r2SCAN meta-GGA predicts that tetragonal CaCuIn<sub>3</sub> in I4mm has a mean net atomic charge of Ca from Bader analysis of 1.41 e, a mean net atomic charge of Cu from Bader analysis of -0.60 e and a mean net atomic charge of In from Bader analysis of -0.27 e. r2SCAN+U+rVV10 predicts that monoclinic LiSrMnCl<sub>6</sub> in C2 has a mean net atomic charge of Li from Bader analysis of 0.91 e, a mean net atomic charge of Sr from Bader analysis of 1.65 e, a mean net atomic charge of Mn from Bader analysis of 1.63 e and a mean net atomic charge of Cl from Bader analysis of -0.70 e. r2SCAN meta-GGA gives Ce2MgNi2 in P4/mbm a mean net atomic charge of Ce from Bader analysis of 1.05 e, a mean net atomic charge of Mg from Bader analysis of 0.90 e and a mean net atomic charge of Ni from Bader analysis of -1.50 e. r2SCAN meta-GGA gives hexagonal Nb<sub>4</sub>ZnGeC<sub>2</sub> in P-6m2 a mean net atomic charge of Nb from Bader analysis of 1.33 e, a mean net atomic charge of Zn from Bader analysis of -0.65 e, a mean net atomic charge of Ge from Bader analysis of -0.91 e and a mean net atomic charge of C from Bader analysis of -1.88 e. r2SCAN meta-GGA predicts that tetragonal ZrNbSn in I4/mmm has a mean net atomic charge of Zr from Bader analysis of 1.29 e, a mean net atomic charge of Nb from Bader analysis of 0.26 e and a mean net atomic charge of Sn from Bader analysis of -1.55 e. r2SCAN meta-GGA gives tetragonal BaMg<sub>2</sub>PtAg in I4mm a mean net atomic charge of Ba from Bader analysis of 1.24 e, a mean net atomic charge of Mg from Bader analysis of 1.41 e, a mean net atomic charge of Pt from Bader analysis of -2.49 e and a mean net atomic charge of Ag from Bader analysis of -1.56 e. r2SCAN meta-GGA predicts that LaSc3 in Imm2 has a mean net atomic charge of La from Bader analysis of -0.28 e. r2SCAN meta-GGA gives double perovskite Ba<sub>2</sub>LaIrO<sub>6</sub> in R-3 a mean net atomic charge of Ba from Bader analysis of 1.58 e, a mean net atomic charge of La from Bader analysis of 2.05 e, a mean net atomic charge of Ir from Bader analysis of 2.06 e and a mean net atomic charge of O from Bader analysis of -1.21 e. r2SCAN meta-GGA predicts that cubic La<sub>2</sub>Pd<sub>2</sub>O<sub>7</sub> in Fd-3m has a mean net atomic charge of La from Bader analysis of 2.17 e, a mean net atomic charge of Pd from Bader analysis of 1.50 e and a mean net atomic charge of O from Bader analysis of -1.05 e. r2SCAN+rVV10 predicts that orthorhombic Ba<sub>2</sub>TbInSe<sub>5</sub> in Cmc2<sub>1</sub> has a mean net atomic charge of Ba from Bader analysis of 1.46 e, a mean net atomic charge of Tb from Bader analysis of 1.87 e, a mean net atomic charge of In from Bader analysis of 1.10 e and a mean net atomic charge of Se from Bader analysis of -1.18 e. r2SCAN+U+rVV10 predicts that trigonal KSrCrCl<sub>6</sub> in P-31c has a mean net atomic charge of K from Bader analysis of 0.87 e, a mean net atomic charge of Sr from Bader analysis of 1.64 e, a mean net atomic charge of Cr from Bader analysis of 1.68 e and a mean net atomic charge of Cl from Bader analysis of -0.70 e. r2SCAN meta-GGA predicts that LaRuGe in P4/nmm has a mean net atomic charge of La from Bader analysis of 1.28 e, a mean net atomic charge of Ru from Bader analysis of -0.68 e and a mean net atomic charge of Ge from Bader analysis of -0.60 e. r2SCAN meta-GGA predicts that Na2TiO2S in C2/c has a mean net atomic charge of Na from Bader analysis of 0.87 e, a mean net atomic charge of Ti from Bader analysis of 2.17 e, a mean net atomic charge of O from Bader analysis of -1.28 e and a mean net atomic charge of S from Bader analysis of -1.36 e. r2SCAN+rVV10 predicts that trigonal Tl<sub>6</sub>TeS<sub>2</sub> in P31m has a mean net atomic charge of Tl from Bader analysis of 0.44 e, a mean net atomic charge of Te from Bader analysis of -0.74 e and a mean net atomic charge of S from Bader analysis of -0.97 e. r2SCAN meta-GGA predicts that rhombohedral Cr<sub>6</sub>AlSn in R-3 has a mean net atomic charge of Cr from Bader analysis of 0.14 e, a mean net atomic charge of Al from Bader analysis of 0.09 e and a mean net atomic charge of Sn from Bader analysis of -0.94 e. r2SCAN meta-GGA predicts that YCuSnSe2S in Cmcm has a mean net atomic charge of Y from Bader analysis of 1.94 e, a mean net atomic charge of Cu from Bader analysis of 0.34 e, a mean net atomic charge of Sn from Bader analysis of 1.09 e, a mean net atomic charge of Se from Bader analysis of -1.08 e and a mean net atomic charge of S from Bader analysis of -1.19 e.